Calculated properties

Within r²SCAN, an O atom (bonded to 2 In and 1 Ga; 3.40 Å from the defect) at interstitial H (charge -1; as H on metal; nearest metals Ga at 1.5 Å, Ga at 3.6 Å, Ga at 3.6 Å and Zn at 3.9 Å) in a-InGaZnO₄ (low density, 4.75 g/cc) (remark: such values missed their lab check; a learned potential made the glass; usually not the lowest form at this charge; the sign means little, as η is near 1) is found to have an electric quadrupole coupling constant C_Q of the O-17 nucleus of -4.17 MHz and an electric field gradient asymmetry parameter of 0.96.